First-principles data

Crystal & System & Theory & Remark & ¹⁷O C_Q [MHz] \\
\hline
underdense amorphous InGaZnO$_4$ of density 5.53 g/cm³ & O atom (bonded to 1 In, 1 Ga and 2 Zn; 3.79 Å from the defect) at an O vacancy (charge +2; the missing O was bonded to 1 Ga and 2 Zn; nearest metals Zn at 2.3 Å, Ga at 2.3 Å, Ga at 3.0 Å, Zn at 3.2 Å and Ga at 3.8 Å) & LAK on r2SCAN geometries & such values missed their lab check; a learned potential made the glass; includes a lasting rearrangement of the glass & 1.95 \\